Calculated properties

tetragonal Pd-Ni compound Pd4Ni(101) (I4/mmm), film 8.1 angstroms in thickness | DFT-PBEsol | surface formation energy 2.09 J m⁻²